{"formula": "FeNiB", "sg": "Fmmm", "xc": "DFT (r2SCAN)", "density of states within about 0.2 eV of the Fermi level [states/eV per atom]": 0.573, "spin polarisation near the Fermi level [%]": -43.19, "largest spin moment on one atom [μB]": 2.290}
{"formula": "fergusonite yttrium niobate", "sg": "C2/c", "xc": "DFT (PBEsol)", "hole mass (harmonic mean over directions) [m_e]": 1.792}
{"formula": "Al1 As1 In1 P1", "sg": "R3m", "xc": "hybrid DFT (HSE06)", "theoretical band gap [eV]": 1.39}
{"formula": "MgGe2Br6", "sg": "P-3m1", "case": "Ga substituting for Ge, 1 in 8", "xc": "RPBE", "remark": "doubtful: the moment doesn't fit the electron count, so bands are partly filled on this k-mesh", "net spin moment of the cell [μB]": 0.778, "largest spin moment on one atom [μB]": 0.228}
{"formula": "Mo1 Si4 Ti3", "sg": "Pmmm", "case": "neutral Mo antisite on the Ti site (MoTi) (site 3 of 3), (010) biaxial strain ε = -1.5% (indexed on the ordered crystal's axes), 32 atoms per cell, elemental reference states", "xc": "DFT (r2SCAN)", "defect formation energy [eV]": 1.27}
{"formula": "Al2 Mg1", "sg": "P-3m1", "case": "neutral vacancy on the Mg sublattice (VMg), 24-atom supercell, Al-rich conditions", "xc": "revPBE", "remark": "doubtful: it includes the strain energy of another functional's geometry", "defect formation energy [eV]": 0.64}
{"formula": "Mo1 Nb2 Se8 W1", "sg": "Pmm2", "xc": "DFT (LDA)", "density of states within about 0.4 eV of the Fermi level [states/eV per atom]": 0.421}
{"formula": "Al4 Ga1 In1 O12 Sc2", "sg": "P-1", "xc": "RPBE", "theoretical band gap [eV]": 2.23}
{"formula": "NaGaSSe", "sg": "P3m1", "xc": "MACE-MPA-0 (machine-learned potential)", "bulk modulus [GPa]": 46}
{"formula": "O6 Sn1 Sr2 Zr1(100) surface", "sg": "P4/mbm", "case": "11.6 Å slab", "xc": "HSE03", "ionization potential [eV]": 6.83}
{"formula": "Ag1 Cl2 Na1", "sg": "P4/mmm", "xc": "DFT (LDA)", "hole mass (harmonic mean over directions) [m_e]": 0.630}
{"formula": "BaCaF4", "sg": "R-3m", "case": "(11-20) surface, 8.4 Å film", "xc": "HSE06@PBE", "electron affinity [eV]": 0.78}
{"formula": "Cu", "sg": "Fm-3m", "case": "(001) surface, 3.6 Å film", "xc": "revPBE", "density of states within about 0.2 eV of the Fermi level [states/eV per atom]": 0.338}
{"formula": "Al1 Ga1 P1 Sb1", "sg": "R3m", "xc": "DFT (LDA)", "density of states within about 0.4 eV of the Fermi level [states/eV per atom]": 0.053}
{"formula": "ordered PdGe0.5Si0.5", "sg": "Pmn2_1", "xc": "MACE-MPA-0 (machine-learned potential)", "bulk modulus [GPa]": 124}
{"formula": "S1 Se1 W1", "sg": "P-3m1", "case": "2D slab, 3 layers thick", "xc": "PBE+D3(BJ)", "cleavage energy [J/m²]": 0.60}
{"formula": "C15 HfNi2", "sg": "Fd-3m", "case": "Co substituting for Ni, 1 in 16", "xc": "DFT (PBE)", "substitution energy [eV]": 0.16}
{"formula": "C3 Nb4 V2(110) surface", "sg": "C2/m", "case": "6.0 Å slab", "xc": "DFT (PBE)", "density of states within about 0.2 eV of the Fermi level [states/eV per atom]": 0.926}
{"formula": "ordered FeS0.5Se0.5", "sg": "P4mm", "case": "2D slab, 1 monolayer", "xc": "DFT (LDA)", "remark": "doubtful: it includes the strain energy of another functional's geometry", "energy of formation [eV per atom]": -0.51}
{"formula": "ordered Cd0.5Hg0.5Te", "sg": "P3m1", "case": "neutral H in an interstitial position (H_i), supercell size: 36 atoms", "xc": "DFT (PBEsol)", "theoretical gap between filled and empty levels [eV]": 0.000}
{"formula": "SnSi2CGe2", "sg": "Cm", "xc": "PET-MAD-S 1.6 (machine-learned potential)", "bulk modulus [GPa]": 92}
{"formula": "Hf4Se3Te5", "sg": "P3m1", "case": "neutral Se interstitial, 36-atom cell", "xc": "DFT (LDA)", "density of states within about 0.4 eV of the Fermi level [states/eV per atom]": 0.241}
{"formula": "Pt2 S1 Se2 Te1", "sg": "P3m1", "case": "2D slab, 2 layers thick", "xc": "vdW-DF-cx", "remark": "doubtful", "work function [eV]": 4.85}
{"formula": "ZrN", "case": "(10-10) film, about 8 Å thick", "xc": "DFT (PBEsol)", "density of states within about 0.2 eV of the Fermi level [states/eV per atom]": 0.385}
{"formula": "ordered SnS1.5Se0.5", "case": "2D slab", "xc": "DFT (r2SCAN)", "ionization potential [eV]": 6.47}
{"formula": "ordered Ge0.75Si0.25O2", "sg": "C2/m", "case": "neutral vacancy on the Si sublattice (VSi), pure-element reservoirs, 48-atom supercell", "xc": "r2SCAN+rVV10", "remark": "doubtful: it includes the strain energy of another functional's geometry", "defect formation energy [eV]": 15.74}
{"formula": "Hf6ZrN7", "sg": "C2/m", "case": "Cl substituting for N (site 1 of 4), 7.14% Cl", "xc": "DFT (r2SCAN)", "density of states within about 0.4 eV of the Fermi level [states/eV per atom]": 0.280}
{"formula": "zinc-blende gallium antimonide", "sg": "F-43m", "xc": "DFT (LDA)", "volume [Å³ per atom]": 27.6}
{"formula": "C1 Si4", "sg": "C2/m", "case": "neutral vacancy on the Si sublattice (VSi) (site 2 of 4), 30-atom supercell, Si-rich conditions", "xc": "DFT (r2SCAN)", "defect formation energy [eV]": 1.22}
{"formula": "Cd2HgSTe2", "sg": "Imm2", "case": "(010) surface, 4.5 Å film", "xc": "DFT (LDA)", "surface energy [J/m²]": 0.30}
{"formula": "As1 Ga1 In1 Sb1(11-20) surface", "sg": "P3m1", "case": "4.2 Å slab", "xc": "DFT (LDA)", "surface energy [J/m²]": 0.40}
{"formula": "Bi2Te3", "sg": "R-3m", "case": "sheet, 2 layers", "xc": "PBE+D3", "ionization potential [eV]": 4.98, "observed": "Bi2Te3 (R-3m): ionisation energy = 5.3 eV (photoemission threshold)"}